DFT results

When MoTiSiGe3 (C2, No. 5) is calculated with MS0 (remark: doubtful: it includes the strain energy of another functional's geometry), the energy of formation is -0.29 eV/atom.

When ordered Sr0.25Ca0.75Ag2 (Cm, No. 8) is calculated with HSE06, the density of states within about 0.4 eV of the Fermi level is 0.339 states/eV per atom and the energy of mixing from CaAg2 and SrAg2 in the Imma structure is 5.144 meV/atom.